Computed values

Crystal & Symmetry & Functional & Bulk modulus B$_0$ [GPa] \\
\hline
PtKSi & No. 194 & DFT-r2SCAN & 56 \\
ThNbC2 & Pnma & DFT-r2SCAN & 203 \\